Calculated properties

HfZrO4 in Pc, W–vacancy defect pair (W_Hf–V_Zr), polar orthorhombic phase, Hf and Zr in alternate (001) planes, charge -3, spin 1/2, about C1 symmetry, nucleus: Zr with 7 O at 2.03 to 2.26 Å, 3.75 Å from the atom with the most spin by DFT-HSE06 (remark: hardly checked against measurements for such a metal; the isotropic part lacks core polarization) -> axial hyperfine parameter b of ⁹¹Zr (defined by A∥ = a + 2b) -0.86 MHz
monoclinic ZrO2 in P21/c, Ga–vacancy defect pair (Ga_Zr–V_O), charge +2, spin 1/2, on the O site with 3 Zr at a mean 2.09 Å, about C1 symmetry, nucleus: Zr with 7 O at 2.03 to 2.68 Å, 2.68 Å from the atom with the most spin by PBEsol on HSE06 geometries (remark: the isotropic part lacks core polarization) -> axial hyperfine parameter b of ⁹¹Zr (defined by A∥ = a + 2b) 0.17 MHz